Calculated properties

With r2SCAN with a full core hole, we obtain for an O atom (neighbours Ga at 1.86 Å (which has 4 O), In at 2.15 Å (6 O), In at 2.35 Å (6 O), In at 2.45 Å (6 O)) in InGaZnO4 quenched into the amorphous state at 270 K ps⁻¹ (defect-free, quenched sample 1, 1 eV broadening, energy scale calibrated to ZnO's measured peak) (remark: such values missed their lab check; a learned potential made the glass) a peak energy of the O K-edge absorption (5th of 5 peaks) of 546.5 eV.
Calculations on substitutional Si in cubic copper (space group Fm-3m) with PBEsol + defect scattering theory yield a residual resistivity in the dilute limit of 3.15 μΩ cm per at.%.
Calculations on the etch step *ReF5 + *F → ReF6(g) (the Re is an adatom, and takes F from the terrace) on Re(0001) with 1.0 F per nm² on its terrace (1.05 nm² cell) with RPBE//r2SCAN+rVV10 (remark: not checked against measurements; a higher saddle may lie on the way) yield an activation barrier of 1.10 eV and a reverse barrier (from the adsorbed products) of -0.02 eV.
Calculations on an ordered monolayer of the phosphonic acid C11H25O4P (R-PO(OH)2 → RPO3H* + ½ H2, R = 11-hydroxyundecyl) on unmodified tungsten (110) (4.04 molecules per nm², 2 per cell) with r2SCAN+rVV10 on rev-vdW-DF2 geometries (remark: not checked against measurements) yield a reaction energy per molecule (from the uncoated surface and the gas, negative if favourable) of -3.84 eV and a work function of the uncoated surface of 5.02 eV.
With PBEsol ΔSCF on r2SCAN geometries, we obtain for F on O's site next to Mg on Ti's site in anatase TiO2 (space group I41/amd) (charge -1, atom: F with 2 Ti at 2.07 Å, 1 Mg at 2.09 Å and 2 O at 2.52 to 2.53 Å, part of the defect) (remark: such values missed their lab check, which had only other elements) a core-level F 1s binding-energy shift (relative to F on O's site at charge +1) of -0.24 eV.
With DD-r2SCAN, we obtain for a Mo interstitial in baddeleyite-type hafnia (net spin 2 μB at charge +2 and 1 μB at charge +1, in a metastable form at charge +1) a transition level above valence band (+2/+1) of 4.13 eV and a transition level below conduction band (+2/+1) of 2.45 eV.
Calculations on cubic ruthenium metal (space group Fm-3m) (in tension along [100], other stresses relaxed) with DFT (r2SCAN) yield a distance between the Ru-Ru neighbours that the load stretches most (at 0% tensile strain) of 2.676 Å, a distance between the Ru-Ru neighbours that the load stretches most (at 1% tensile strain) of 2.685 Å, a distance between the Ru-Ru neighbours that the load stretches most (at 2.5% tensile strain) of 2.699 Å and a distance between the Ru-Ru neighbours that the load stretches most (at 5% tensile strain) of 2.725 Å.
With r2SCAN ΔSCF on r2SCAN+rVV10 geometries, we obtain for a C atom (in C9H21HfO3; bonded to 3 H and C; one of 6 alike) of the adsorbed product of the step O-H* + Hf(OiPr)4 → O-Hf(OiPr)3* + iPrOH on (101) surface of α-cristobalite SiO2 with a single-silanol density of 4.9 nm⁻² (coverage 0.61 per nm²) (remark: its lab check passed, but had no case like this; the product may have lower forms) a core-level C 1s binding energy (from the vacuum level of the adsorbate-free surface, calibrated to one measured line) of 290.24 eV.
Calculations on orthorhombic YPdSi (space group Pmmn) (r2SCAN structure, axes a < c < b) with LAK yield a ballistic conductance per area (across the (001) plane) of 0.199 ×10¹⁵ S/m², a ballistic conductance per area (across the (100) plane) of 0.383 ×10¹⁵ S/m², a ballistic conductance per area (across the (010) plane) of 0.268 ×10¹⁵ S/m², a ballistic conductance per area (across the (110) plane) of 0.370 ×10¹⁵ S/m², a ballistic conductance per area (across the (101) plane) of 0.345 ×10¹⁵ S/m² and a ballistic conductance per area (across the (011) plane) of 0.238 ×10¹⁵ S/m².
With ωB97M-V//ωB97X-D3(BJ), we obtain for the gas-phase dissociative electron attachment e⁻ + Ta(vinyl)F4 → Ta(vinyl)F3 + F⁻ (remark: not checked against measurements) a thermochemical threshold energy at 0 K of 2.72 eV.
With DFT (r2SCAN), we obtain for S at the Cu(111)/Ta-terminated rock-salt TaN(111) coincidence interface (one solute atom per 0.72 nm², matched at 13:9 surface cells, rotated by 13.9°, TaN strained by -2.3% and -2.3%) (remark: not checked against measurements; an idealized interface, with no sites tried inside the TaN; the partner has distorted; the conductor would break within itself first) a free-surface segregation energy from a substitutional site in bulk Cu (negative if bound) (solute on the TaN fracture surface) of -4.70 eV.
With B2GP-PLYP-D3(BJ)//ωB97X-D3(BJ), we obtain for the gas-phase dissociative ionization e⁻ + AlPhCl → AlPh⁺ + Cl + 2 e⁻ (remark: not checked against measurements) a thermochemical threshold energy at 0 K of 11.09 eV.
With ωB97M-V/SMD//B3LYP-D4 with no outer waters, we obtain for the aqueous conversion of [Co(C2H3O3)(H2O)4]⁺ (octahedral, quartet, ligand bound by 1 alcohol OH and 1 carboxyl O, protonated at coordinated alcohol O) to [Co(C2H3O3)(H2O)3]⁺ (trigonal bipyramidal, quartet, ligand bound by 1 alcohol OH and 1 carboxyl O, protonated at coordinated alcohol O) (balanced by liquid water; ligand, in any protonation state: glycolate) (remark: not checked against measurements) a standard Gibbs energy change at 25 °C of 17.8 kJ/mol.
With transition-state theory on HSE06-D3(BJ)//r2SCAN+rVV10, we obtain for the reaction N-[C4H8O]* + HfCp(NMe2)3 → N-Hf(C5H5)(NMe2)2* + [C4H8O]NMe2* (HfCp(NMe2)3 = (cyclopentadienyl)tris(dimethylamido)hafnium) at a full inhibitor layer of butanal (bound by butanal → C4H8O*; 0.9 per nm²) on amorphous Si3N4 with 4.3 NH2 and 4.3 NH per nm² (1.16 nm² cell, gas at 10 Pa) (remark: not checked against measurements; a structure isn't fully relaxed; from a constrained structure, not a true saddle; its edge-sharing tetrahedra may be unusually reactive; one patch of a glass that a learned potential made; the slab has a lower form; with estimated vibrations) a log10 of the rate constant of the reaction from the adsorbed state in s⁻¹ (250 °C) of -46.0.
With r2SCAN+rVV10//rev-vdW-DF2, we obtain for the reaction CO* → C* + O* on Pt(111) (remark: not checked against measurements) a reaction energy (each species adsorbed separately) of 1.47 eV.
Calculations on Ti incorporated on the Zr sublattice in monoclinic HZO (space group P21) (an ordered alloy) with DD-RSH-CAM yield a distance from the Ti atom to its nearest neighbour, O (charge -2) of 2.16 Å and a displacement of the Ti atom from the lattice site (charge -2) of 0.06 Å.